DFT results

According to ωB97X-D3(BJ), the pre-reaction adduct of MoO₂Br₂ and Si(NH₂)₄ on the gas-phase pathway to MoO(OSi(NH₂)₃)(NH₂)Br₂ (singlet; second reactant: a molecular model of an amino group; surface modeled: silicon nitride) has a Si-N internuclear distance for the bond broken in going from reactants to products of 1.77 Å, a MBO(Si–N) for the bond broken during the reaction of 1.00, a d(Mo–N) for the bond formed by the reaction of 2.39 Å, a Mo-N Mayer bond order (bond formed by the reaction) of 0.34, a d(Si–O) for the bond formed by the reaction of 4.32 Å and a Si-O Mayer bond order (bond formed by the reaction) of 0.00.
According to B3LYP-D4/C-PCM, the first transition state in the aqueous cleavage of the Si-N bond of Si(NH2)2F-NHSiH3 (a cluster model of silicon nitride) by F⁻ (1 further explicit water, etchant at 1 mol/L, associative path; at this point: Si-F forms) has a Si–N_LG distance (LG: leaving group) of 1.717 Å, a magnitude of the imaginary wavenumber of 95 1/cm, a length of the forming Si–F bond of 2.636 Å and an angle of the bond being formed to the leaving-group bond of 75 degrees.
According to B3LYP-D4/C-PCM, the fourth intermediate in the aqueous cleavage of the Si-N bond of Si(SiH3)(NH2)2-NHSiH3 (a cluster model of silicon-rich nitride) by HF with H3O⁺ (3 further explicit waters, etchant at 1 mol/L, its parts already together, associative path; at this point: adduct) has a Si–N_LG distance (LG: leaving group) of 2.017 Å.
According to B3LYP-D4/C-PCM, the third intermediate in the aqueous cleavage of the Si-N bond of Si(OH)3-NHSiF3 (a cluster model of silicon nitride) by H3PO4 (3 further explicit waters, etchant at 1 mol/L, associative path; at this point: adduct) has a Si–N_LG distance (LG: leaving group) of 2.027 Å.
At the B3LYP-D4/C-PCM level, TS3 for NH₃-assisted Si–N hydrolysis of Si(NHSiH₃)₂(OH)-NHSiH₃ (Si3N4 cluster model) in water (3 further explicit waters, etchant at 1 mol/L, associative path; at this point: H transfer) shows a Si–N_LG distance (LG: leaving group) of 1.836 Å and a magnitude of the imaginary wavenumber of 1019 1/cm.
According to B3LYP-D4/C-PCM, the third transition state in the aqueous cleavage of the Si-N bond of Si(NH2)2F-NHSiH3 (a cluster model of silicon nitride) by acid hydrolysis with H3O⁺ (1 further explicit water, etchant at 1 mol/L, associative path; at this point: Si-O forms and H transfer) has a Si–N_LG distance (LG: leaving group) of 1.874 Å, a magnitude of the imaginary wavenumber of 1342 1/cm, a length of the forming Si–O bond of 1.927 Å and an angle of the bond being formed to the leaving-group bond of 76 degrees.
At the B3LYP-D4/C-PCM level, TS3 for H₃PO₄-assisted Si–N hydrolysis of Si(NH₂)₂(OH)-NHSiH₃ (Si3N4 cluster model) in water (3 further explicit waters, etchant at 1 mol/L, associative path; at this point: Si-O forms) shows a Si–N_LG distance (LG: leaving group) of 1.717 Å, a magnitude of the imaginary wavenumber of 95 1/cm, a length of the forming Si–O bond of 2.879 Å and an angle of the bond being formed to the leaving-group bond of 174 degrees.
According to B3LYP-D4/C-PCM, the second transition state in the aqueous cleavage of the Si-N bond of Si(OH)3-NHSiH3 (a cluster model of silicon nitride) by HF with HCl (3 further explicit waters, etchant at 1 mol/L, its parts already together, associative path; at this point: Si-N breaks) has a Si–N_LG distance (LG: leaving group) of 2.420 Å and a magnitude of the imaginary wavenumber of 152 1/cm.
According to B3LYP-D4/C-PCM, the fourth intermediate in the aqueous cleavage of the Si-N bond of SiF3-N(SiH3)2 (a cluster model of silicon nitride) by water (helped by HF) (3 further explicit waters, etchant at 1 mol/L, associative path; at this point: adduct) has a Si–N_LG distance (LG: leaving group) of 2.022 Å, a Si–O bond distance (new bond) of 1.762 Å and an angle between the newly formed bond and the leaving-group bond of 88 degrees.
At the B3LYP-D4/C-PCM level, the third intermediate in the aqueous cleavage of the Si-N bond of Si(NHSiH3)2(OH)-NHSiH3 (a cluster model of silicon nitride) by water (helped by H2SO4) (3 further explicit waters, etchant at 1 mol/L, its parts already together, associative path; at this point: adduct) shows a Si–N_LG distance (LG: leaving group) of 2.025 Å.
According to B3LYP-D4/C-PCM, TS3 for NH₃-assisted Si–N hydrolysis of Si(NH₂)₃-N(SiH₃)₂ (Si3N4 cluster model) in water (3 further explicit waters, etchant at 1 mol/L, associative path; at this point: 2 H transfers) has a Si–N_LG distance (LG: leaving group) of 1.863 Å and a magnitude of the imaginary wavenumber of 809 1/cm.
According to B3LYP-D4/C-PCM, the first transition state in the aqueous cleavage of the Si-N bond of Si(OH)3-NH2 (a cluster model of silicon nitride) by two HF (3 further explicit waters, etchant at 1 mol/L, its parts already together, associative path; at this point: Si-F forms and H transfer) has a Si–N_LG distance (LG: leaving group) of 1.869 Å, a magnitude of the imaginary wavenumber of 186 1/cm, a length of the forming Si–F bond of 2.312 Å and an angle of the bond being formed to the leaving-group bond of 172 degrees.